First-principles data

Ge/Ge<sub>0.28125</sub>Si<sub>0.71875</sub> interface, coherently strained to (001)-oriented Si<sub>0.1875</sub>Ge<sub>0.8125</sub> / HSE06+SOC / conduction-band offset (second layer minus the first layer) -0.517 eV / valence-band offset (first layer minus the second layer) 0.487 eV / theoretical band gap of the first layer 0.710 eV / theoretical band gap of the second layer 0.680 eV